Calculated properties

With r2SCAN, we obtain for Mg2HfPd8 in C2/m a colour CIELAB (L*) of 80, a colour CIELAB (a*) of 1, a colour CIELAB (b*) of 0.00 and a colour CIELAB (C*) of 1.

Calculations on Mo2FeTe4 in P1, No. 1 with r²SCAN+rVV10 yield an electrons per atom (filled shells, Te 5p) of 4.2 and a band centre from the Fermi level (filled shells, Te 5p) of -3.15 eV.

With r2SCAN, we obtain for Th2FeLaN5 in I4/mcm, No. 140 a formation energy of -1.33 eV/atom.

Calculations on CoGe in Pnma, No. 62 with r2SCAN yield a volume of 13.1 Å³/atom.